We ran PBEsol on Co2Pt6Ni (Fmmm) and found that its magnetic moment is 0.8 Bohr magnetons per atom.
We ran r2SCAN on zinc incorporated on the aluminum sublattice (next to 6 Ni) in trigonal Pt2Ni2Cu2Al9 (P-3m1, No. 164) (substitution level 1/27) and found that its ΔE_sub is 0.8 eV.
When a neutral antimony monovacancy (site 2 of 4) in a sheet of Sb4SSeTe4 (20 atoms per supercell, pure elements as reference) is calculated with PET-OMat-S (machine-learned potential), the E_f is 1.6 eV.
When the (11-20) surface of BaYPd2Ga2 (P-3m1) (9.0 Å film) is calculated with HSE06, the WF is 3.1 eV.